[LDA] 2H-TaS2: density of states within about 0.2 eV of the Fermi level = 0.797 states/eV per atom
[PBEsol] YScAl6 [No. 123]: density of states within about 0.2 eV of the Fermi level = 0.316 states/eV per atom
[r2SCAN] Rh2Pt3Cu2 [R3m], at 16 GPa: density of states within about 0.2 eV of the Fermi level = 1.125 states/eV per atom
[HSE06] CaMg2Ag4 [I4/mmm], on the lattice of BaMg2Ag4 (remark: doubtful): density of states within about 0.2 eV of the Fermi level = 0.243 states/eV per atom
[PBEsol] Ca2LiAuIn4 [Amm2], on the lattice of Sr2LiAuIn4: density of states within about 0.2 eV of the Fermi level = 0.390 states/eV per atom
[WC] Pt2CuGa [No. 123]: density of states within about 0.2 eV of the Fermi level = 0.201 states/eV per atom
[HSE06] LaCuZnGe2 [No. 119], on the lattice of SrCuZnGe2: density of states within about 0.2 eV of the Fermi level = 0.329 states/eV per atom
[AM05] CaRhFeGe2 [No. 119]: density of states within about 0.2 eV of the Fermi level = 0.632 states/eV per atom, spin polarisation near the Fermi level = -40.53 %, largest spin moment on one atom = 0.615 μB
[HISS] NiCo4Ge2 [No. 166], +1.5% biaxial strain in the (0001) plane, other dimensions held: density of states within about 0.2 eV of the Fermi level = 0.295 states/eV per atom, spin polarisation near the Fermi level = -19.50 %, largest spin moment on one atom = 1.876 μB
[r2SCAN] TiMnSb [P4/nmm], +2.25% shear strain between [001] and [100]: density of states within about 0.2 eV of the Fermi level = 0.454 states/eV per atom, energy relative to the unstrained cell = 0.804 meV/atom, shear stress = 0.671 GPa
[PBEsol] AuNiS2 [No. 194]: density of states within about 0.2 eV of the Fermi level = 0.582 states/eV per atom, energy relative to the C2/c structure = -24.64 meV/atom
[MS-PBEl] Fe3PtNi2 [P3m1]: density of states within about 0.2 eV of the Fermi level = 0.887 states/eV per atom, spin polarisation near the Fermi level = -64.36 %, largest spin moment on one atom = 2.816 μB
[HSE06] CaScAl6 [No. 123]: density of states within about 0.2 eV of the Fermi level = 0.270 states/eV per atom
[optPBE-vdW] HfPdAg [No. 107], +0.5% uniaxial strain along [110]: density of states within about 0.2 eV of the Fermi level = 0.395 states/eV per atom, mean Fermi velocity = 5.166 10⁵ m/s, energy relative to the unstrained cell = 0.274 meV/atom, uniaxial stress, positive in tension = 1.052 GPa
[r2SCAN-L] Ge3Se2S [Amm2], +1.6% biaxial strain in the (001) plane, other dimensions held: density of states within about 0.2 eV of the Fermi level = 0.061 states/eV per atom
[v2-sregTM] YTiPt6 [P4/mmm], +1.12% shear strain between [110] and [001]: density of states within about 0.2 eV of the Fermi level = 0.475 states/eV per atom
[r2SCAN+SOC] Sr2PtCu [P63/mmc], +3% biaxial strain in the (0001) plane: density of states within about 0.2 eV of the Fermi level = 0.667 states/eV per atom, energy relative to the unstrained cell = 17.81 meV/atom, mean in-plane stress, positive in tension = 2.772 GPa
[HSE06] D0a NbNi3, -2% uniaxial strain along [100]: density of states within about 0.2 eV of the Fermi level = 0.395 states/eV per atom, energy relative to the unstrained cell = 4.857 meV/atom, uniaxial stress, positive in tension = -6.264 GPa
[r2SCAN] Sn2SiGe5C2 [No. 8], +2% biaxial strain in the (001) plane: density of states within about 0.2 eV of the Fermi level = 0.072 states/eV per atom, energy relative to the unstrained cell = 7.685 meV/atom, mean in-plane stress, positive in tension = 3.151 GPa
[LDA] TaSn2S6 [No. 148]: density of states within about 0.2 eV of the Fermi level = 0.232 states/eV per atom
[PBEsol] MoSi2-type Cr2Al, -1% uniaxial strain along [100]: density of states within about 0.2 eV of the Fermi level = 0.856 states/eV per atom, mean Fermi velocity = 2.736 10⁵ m/s, energy relative to the unstrained cell = 1.139 meV/atom, uniaxial stress, positive in tension = -3.047 GPa
[r2SCAN] YIr2In [No. 194], +4.5% uniaxial strain along [1-100], other dimensions held (remark: doubtful: the average over energy may be far from the value at the Fermi level itself, and can even change the other way): density of states within about 0.2 eV of the Fermi level = 0.942 states/eV per atom
[LAK] TaW3 [Immm]: density of states within about 0.2 eV of the Fermi level = 0.340 states/eV per atom, mean Fermi velocity = 7.699 10⁵ m/s
[optB88-vdW] Hf3S4Te2 [No. 156]: density of states within about 0.2 eV of the Fermi level = 0.234 states/eV per atom